At the hybrid DFT (HSE06) level, V<sub>2</sub>MoO<sub>8</sub> (space group Cmm2, no. 35) shows a high-frequency dielectric constant of 5.24, a refraction index of 2.29, a birefringence Δn of 0.574, a R (below E<sub>g</sub>) of 0.154 and an α<sub>e</sub> of 19.8 Å³ per formula unit.

According to r2SCAN with spin–orbit coupling, p-type conduction in rutile-type calcium chloride has a thermopower S with 1e+18 carriers/cm³ at 600 K of 693 uV/K, a thermopower S with 1e+19 carriers/cm³ at 600 K of 495 uV/K, a thermopower S with 1e+20 carriers/cm³ at 600 K of 301 uV/K and a thermopower S with 1e+21 carriers/cm³ at 600 K of 139 uV/K.

According to r2SCAN+rVV10 and r2SCAN, AgPSe2 (space group P212121) (remark: signs depend on the cell's orientation) has a piezoelectric strain constant d14 of -1.8 pC/N, a piezoelectric strain constant d25 of -4.4 pC/N and a piezoelectric strain constant d36 of -6.1 pC/N.

At the r2SCAN with spin–orbit coupling level, conduction-band electrons in monoclinic nickel diphosphide (remark: The undoped crystal's own electrons and holes change the coefficient by 10 μV/K or more up to 10¹⁸ per cm³ at 600 K and up to 10¹⁹ at 900 K, and the second set's often at heavier doping and lower temperature too. Those values hang on the gap, and on giving electrons and holes the same relaxation time. r2SCAN usually makes a gap too narrow) shows a thermopower S with 1e+18 carriers/cm³ at 900 K of -184 uV/K, a thermopower S with 1e+19 carriers/cm³ at 900 K of -240 uV/K, a thermopower S with 1e+20 carriers/cm³ at 900 K of -228 uV/K and a thermopower S with 1e+21 carriers/cm³ at 900 K of -122 uV/K.